{"compound": "(101) surface of α-cristobalite SiO2 with 4.9 Q³ silanols/nm²", "system": "band of the O-H stretch of OH bonded to Si (2 modes per cell) at the reacting site after the step Ga-O-H* + HfCl4 → Ga-O-HfCl3* + HCl (earlier: GaMe3 binds at O-H and loses Me as CH4, then H2O replaces the grafted group's Me with OH, releasing CH4 (twice)), lateral cell size 1.6 nm²", "method": "r2SCAN+rVV10", "remark": "not checked against measurements; the product may have lower forms", "surface-normal component of the infrared intensity per cell [km/mol]": 37}